The (0001) surface plane of As$_3$GaInPtSr$_2$ (No. 156) was studied in DFT-r2SCAN, where its γ$_{surf}$ equals 0.83 J/m².
The (10-12) surface of ScBeSi (P63/mmc) was studied in r2SCAN+rVV10, where its γ$_{surf}$ equals 1.83 J/m².
The (110) surface plane of ordered NaIn$_{0.5}$Al$_{0.5}$Sn$_2$ (No. 4) was studied in DFT-r2SCAN, where its γ$_{surf}$ equals 0.51 J/m².
Within DFT-r2SCAN, the (0001) surface plane of 3R-LiS$_2$Ti (No. 166) is found to have a γ$_{surf}$ of 0.53 J/m².
The (10-11) surface plane of Al$_{18}$Fe$_8$Si$_5$ (No. 148) (spin-unpolarized) was studied in DFT-r2SCAN, where its γ$_{surf}$ equals 1.47 J/m².
The (221) surface plane of V$_3$W (No. 223) was studied in DFT-r2SCAN, where its γ$_{surf}$ equals 3.00 J/m².
Experiment gives Co (Fm-3m) a mean surface energy of 2.282 J/m² (high temperature, near melting point). Within DFT-r2SCAN, the (110) surface plane of face-centered cubic Co is found to have a γ$_{surf}$ of 2.75 J/m².
The (10-10) surface plane of In$_{17}$N$_{18}$Sc (No. 160) was studied in r2SCAN+rVV10, where its γ$_{surf}$ equals 1.65 J/m².
The (102) surface plane of Ba$_2$Pd (No. 141) was studied in DFT-r2SCAN, where its γ$_{surf}$ equals 0.43 J/m².
The (2 1 1) surface plane of Dy2RhAg (Fm-3m, #225) was studied in DFT-r2SCAN, where its γ$_{surf}$ equals 1.23 J/m².
Within DFT-r2SCAN, the (001) surface plane of Fe$_3$Ir$_3$Rh$_2$ (No. 123) is found to have a γ$_{surf}$ of 2.70 J/m².
The (001) surface of SbTeI (C2/m) was studied in r2SCAN+D4, where its γ$_{surf}$ equals 0.20 J/m².
The (110) surface plane of AgAlMg$_2$S$_4$ (No. 121) was studied in DFT-r2SCAN, where its γ$_{surf}$ equals 0.64 J/m².
The (10-13) surface plane of B$_{12}$Pa (No. 194) was studied in DFT-r2SCAN, where its γ$_{surf}$ equals 2.38 J/m².
The (201) surface of CsRbHfMoN4 (P213) was studied in DFT-r2SCAN, where its γ$_{surf}$ equals 1.44 J/m².
Within r2SCAN+rVV10, the (001) surface plane of AlGaI$_3$Tl (No. 11) is found to have a γ$_{surf}$ of 0.23 J/m².